Computed values

crystal & space group & system & functional & log₁₀ D*(O) (value or upper bound, 800 K, 2% O vacancies, MD with a DFT-corrected MLIP) [cm²/s] & base-10 logarithm of the oxygen ion conductivity (or its upper limit) at 800 K with 2% vacancies on the oxygen sublattice from molecular dynamics using a DFT-corrected interatomic potential [S/cm] & activation energy for O diffusion with 2% O vacancies from MD with a DFT-corrected potential [eV] \\
\hline
Sm2Bi4O9 & P2 & element: O, temperature: 800, vacancies: 2 & PET-OMat corrected by r²SCAN, by classical dynamics & -6.26 & -0.73 & 0.45 \\